First-principles data

Within DD-PBE0 on HSE06 geometries, the (Zr_Si–Hf_Si) defect complex in alpha-quartz silica (#154) (charge -1, spin 1/2, about C1 symmetry, nucleus: Zr with 4 O at 1.97 to 2.00 Å, part of the defect and with the most spin) (remark: not checked against measurements; a lower, rearranged state exists; the sign means little, as η is near 1) is found to have a quadrupole coupling eQVzz/h of ⁹¹Zr of 57.9 MHz.